Simulation summary

H₂ScBr₅ in No. 1 was studied in r²SCAN+D3(BJ) (remark: doubtful), where its electron band mass equals 1.80 mₑ.
RbBrF₂ in No. 166 was studied in LDA (VWN), where its electron band mass equals 1.05 mₑ.
ordered Cd₀.₂₅Zn₀.₇₅Se₀.₇₅Te₀.₂₅ in No. 160 was studied in LDA, where its electron band mass equals 0.07 mₑ.
In4PAs2Sb in P-4m2 was studied in HSE06, where its electron band mass equals 0.03 mₑ.
potassium dichloroiodate(I) in No. 166 was studied in HSE03, where its electron band mass equals 0.92 mₑ.
MgAlNS in P4/mmm was studied in LAK, where its electron band mass equals 0.14 mₑ.
ScY2AlN4 in P2/m was studied in TM (remark: doubtful: the gap is so narrow that the bands may be inverted), where its electron band mass equals 0.26 mₑ.
AsTeF in No. 186 was studied in PBEsol, where its electron band mass equals 0.25 mₑ.
Ba₂Mg₂Sb₂O in No. 194 was studied in PBEsol, where its electron band mass equals 0.28 mₑ.
Sr₂CaTe₃ in No. 164 was studied in SOGGA, where its electron band mass equals 0.32 mₑ.
Within PBEsol, CsKGaCl₅ in No. 44 is found to have an electron band mass of 0.62 mₑ.
Ba2Y2AgAuSe2Te4 in Amm2 was studied in r2SCAN, where its electron band mass equals 0.57 mₑ.